Calculated properties

RPBE//r2SCAN+rVV10 predicts that the ligand transfer F* + SiCl4 → Cl* + SiFCl3, which hands Cl to a top Sc atom (originally bonded to 5 F) on 5-fold site on the ScF3(100) surface (surface unit cell of 1.62 nm²) (remark: not checked against measurements) has an adsorption energy before reaction (negative if bound) of 0.23 eV, a reaction energy (from the separated reactants to the separated products) of -0.14 eV, a reaction energy (from the separated reactants to the adsorbed products, before desorption) of 0.42 eV and a desorption energy of the gaseous product of -0.56 eV.
r2SCAN+rVV10 predicts that the etch step PF3(g) → F (on 1 Si) + PF2 (on 1 C) (PF3 breaking its P-F bond) on bare 4H-SiC(11-20) (1.07 nm² cell) has a zero-point correction to the adsorption energy before reaction of 0.05 eV and a zero-point correction to the reaction energy (from the separated reactants to the product) of 0.03 eV.
HSE06-D3(BJ)//r2SCAN+rVV10 predicts that the reaction Ba* + 2 F* + 2 SiI4(g) → Ba vacancy + BaI2(g) + 2 SiFI3(g) at a top Ba atom (originally bonded to 7 F) on BaF2(111) surface (surface unit cell of 1.48 nm²) (remark: r2SCAN+rVV10 missed its lab check on which materials etch) has an overall reaction energy per atom removed of 4.21 eV.
HSE06 predicts that the manganese-vacancy pair (Mn_Ga–V_N) in GaN (charge -1, spin 2, about C1 symmetry, nucleus: Ga with 4 N at 1.92 to 1.96 Å, 5.36 Å from the atom with the most spin) (remark: may be spin-contaminated; the isotropic part lacks core polarization) has an isotropic ⁶⁹Ga hyperfine coupling a of -15.3 MHz and an axial ⁶⁹Ga hyperfine coupling b (A∥ = a + 2b) of -0.48 MHz.
LDA on r2SCAN+rVV10 geometries gives V_O at the 180° domain wall parallel to (010) in the polar orthorhombic Pca2₁ phase of HfO2 (wall without tetragonal-mode reversal or polar-layer shift, moving with O kept inside its metal tetrahedron, one q = 0 defect per 53 Å² of wall, located at (0.25, 0.75, 0.25) in the non-polar parent cell, 3-fold O site) (remark: not checked against measurements; may be far too low, as this method favours a form midway through the step) a barrier for the wall to step through the defect (easier direction) of 0.100 eV, a barrier for the wall to step through the defect (harder direction) of 0.100 eV and a barrier for the same area of wall without the defect of 0.191 eV.
r2SCAN gives a Zn atom (bonded to 3 O and 1 H; to 4 O without the defect; 1.83 Å from the defect) at an O vacancy holding one H (charge +1; as H on metal; the missing O was bonded to 4 Zn; nearest metals Zn at 1.9 Å, Zn at 1.9 Å, Zn at 2.4 Å, Zn at 3.1 Å and Zn at 3.2 Å) in indium zinc oxide (amorphous, 1 In per 2 Zn) (remark: such values missed their lab check; a learned potential made the glass) a quadrupole coupling C_Q of ⁶⁷Zn of -25.1 MHz and a field-gradient asymmetry η of 0.46.
r2SCAN+rVV10 predicts that the band of the torsion of OH bonded to Si (mixed with the skeletal bend at B bonded to three O; one mode per cell) at the reacting site after the step B-O-H* + Hf(NMe2)4 → B-O-Hf(NMe2)3* + HNMe2 (earlier: BCl3 binds at O-H and loses Cl as HCl, then H2O replaces the grafted group's Cl with OH, releasing HCl (twice)) on α-cristobalite SiO2(101) surface with 4.9 single silanol groups per nm² (1.6 nm² supercell) (remark: such values missed their lab check in r2SCAN+rVV10; the product may have lower forms; less sure, as it couples to atoms that were held) has a harmonic wavenumber of 758 cm-1.
r2SCAN+rVV10//rev-vdW-DF2 gives atomic N adsorbed on Ru(0001) precovered with 3.1 Me-amd per nm² (1.59 nm² cell, Me-amd: N,N'-dimethylacetamidinate) (remark: the same calculation in rev-vdW-DF2 missed its lab check on clean surfaces; the clean surface's cell may differ in width) a change in adsorption energy from the clean surface (positive if weaker) of 0.11 eV.
PBEsol on r2SCAN geometries gives platinum interstitial in amorphous HfO2 (charge state +2, EF at midgap, averaged over the lowest-energy site of each cell) (remark: not checked against measurements; a learned potential made the glass; the glass settled further in some cells) a solution energy (against bulk Pt) of 2.63 eV and a solution energy (against a free Pt atom) of -3.79 eV.
ωB97M-V/SMD//B3LYP-D4 predicts that the second transition state in the aqueous cleavage of the Si-O bond of Si(C2H5)(CH3)2-OSiH3 (a cluster model of a silylated oxide or low-k film) by OH⁻ (3 further explicit waters, etchant at 1 mol/L, associative path; at this point: Si-O breaks) has a Si-O Wiberg bond order (bond to the leaving group) of 0.23, an intrinsic atomic orbital charge on the central Si of 1.50 e and an intrinsic atomic orbital charge on the leaving O of -1.05 e.
LAK on r2SCAN geometries gives an O atom (bonded to 2 In and 2 Zn; 3.26 Å from the defect) at an O vacancy (charge 0; the missing O was bonded to 3 In and 1 Ga; nearest metals In at 1.9 Å, In at 2.1 Å, In at 2.3 Å, Ga at 2.9 Å and Zn at 3.3 Å) in amorphous multicomponent oxide with In, Ga and Zn cations in a mole ratio of 3:1:2 (remark: such values missed their lab check; a learned potential made the glass) a quadrupole coupling C_Q of ¹⁷O of 1.70 MHz.
HSE06 predicts that a tellurium dopant on a sulfur site (Te_S) in ordered GeSe0.75S0.25 in No. 2 (alloy with ordered site occupancies) has a distance from the Te atom to its nearest neighbour, Ge (charge 0) of 2.71 Å and a displacement of the Te atom from the lattice site (charge 0) of 0.17 Å.
LAK on r2SCAN geometries predicts that a Zn atom (bonded to 4 O; 3.19 Å from the defect) at interstitial H (charge -1; as H on metal; nearest metals Zn at 1.6 Å, Zn at 1.7 Å, Zn at 2.9 Å, Zn at 3.1 Å and Zn at 3.2 Å) in amorphous multicomponent oxide with In, Ga and Zn cations in a mole ratio of 1:3:6 (remark: such values missed their lab check; a learned potential made the glass; usually not the lowest form at this charge; includes a lasting rearrangement of the glass; the sign means little, as η is near 1) has a quadrupole coupling C_Q of ⁶⁷Zn of -17.6 MHz.
PBEsol ΔSCF on r2SCAN+rVV10 geometries predicts that an O atom (in NO2; bonded to N, and to Cu of the surface; one of 2 alike) of reacted HNO3 (split into NO2 (on Cu) and OH (on Cu)) on pristine copper (111) substrate (adsorbed at a surface density of 1.14 × 10¹⁴ per cm²) (remark: not checked against measurements; other products may be lower) has a core-level O 1s binding-energy shift (relative to O bonded to N in gaseous HNO3, after adding the adsorbate-free surface's work function) of -3.96 eV.
HSE06 at r2SCAN's lattice predicts that the gallium-sulfur pair (Ga_As–S_As) in AsGa (Cs geometry, charge q = 0) has a mean distance from S to 4 Ga neighbours (for the defect's S, 64-site cell, one k-point) of 2.479 Å.
r2SCAN on HSE06 geometries gives the yttrium-zirconium pair (Y_Al–Zr_Al) in AlN (charge 0, spin 1/2, about Cs symmetry, nucleus: Al with 4 N at 1.86 to 1.90 Å, 3.21 Å from the atom with the most spin, mean of 2 alike) (remark: the isotropic part lacks core polarization) an isotropic ²⁷Al hyperfine coupling a of 17.8 MHz and an axial ²⁷Al hyperfine coupling b (A∥ = a + 2b) of 1.22 MHz.